First-principles data

Crystal	Space group	Case	Theory	Computed bandgap [eV]
BaAgSi	Immm	-	r2SCAN	0.0
CuPt<sub>6</sub>Co<sub>5</sub>	No. 65	(010) surface plane, slab thickness = 5.7 Å	r2SCAN	0.0
Co2Ag2Cu	C2/m	(001) surface, 5.5 Å film	PBEsol+DMFT	0.0
MgScNi	-	(001) film, about 8 Å thick (on the ordered crystal's own axes)	HSE06	0.0